{"formula": "BaTiRh", "sg": "P4/nmm", "xc": "DFT (r2SCAN)", "ρ [g/cm³]": 5.28, "cohesive energy of the solid [eV atom⁻¹]": 4.47, "density of states at the Fermi level [per eV per atom]": 0.812}
{"formula": "EuZn2As2", "sg": "P-3m1", "xc": "r2SCAN+rVV10", "ρ [g/cm³]": 6.75, "E_hull (compound itself excluded from the hull) [meV atom⁻¹]": -80, "cohesive energy of the solid [eV atom⁻¹]": 3.20, "density of states at the Fermi level [per eV per atom]": 0.11}
{"formula": "ZnSnF6", "sg": "R-3", "xc": "rev-vdW-DF2", "ρ [g/cm³]": 4.63, "E_hull (compound itself excluded from the hull) [meV atom⁻¹]": -71}
{"formula": "ScAs2Te2", "sg": "R-3m", "xc": "r2SCAN+rVV10", "ρ [g/cm³]": 5.66, "E_hull (compound itself excluded from the hull) [meV atom⁻¹]": 87, "cohesive energy of the solid [eV atom⁻¹]": 3.69, "density of states at the Fermi level [per eV per atom]": 0.31}